Formula & System & Method & Remark & Segregation energy relative to a substitutional site in bulk Ir (negative = favorable segregation) [eV] \\
\hline
Mn segregated at the Σ9 (221)[1$\bar{1}$0] symmetric tilt grain boundary in fcc Ir & solute on the Ir site 0.6 Å away from the interface plane, boundary area of 0.89 nm² per solute atom & DFT-r2SCAN & this method missed its lab check & 0.26 \\